Compound, Symmetry, Case, Method, Remark, Result
Y3ScO, R-3m, "Cl substituting for O, 1 in 7", OFR2, -, electronic density of states near the Fermi level (within about 0.4 eV) 1.238 states/eV per atom
TaFeB4, P6/mmm, "(11-20) face, 9.3 Å thick layer", HSE06, "doubtful: the cells may be in different spin or electronic states, so their differences needn't come from the stated change", work function 4.97 eV